Computed values

According to HSE06, the Al<sub>i</sub> defect in diamond cubic Si (charge +2, spin 1/2, about Td symmetry, nucleus: Si with 4 Si at 2.35 to 2.36 Å, 4.54 Å from the atom with the most spin, mean of 12 alike) has an atomic spin population (Voronoi partitioning) of 0.009 electrons and a N<sub>p</sub>↑ − N<sub>p</sub>↓ in the atom's PAW sphere of 0.003 electrons.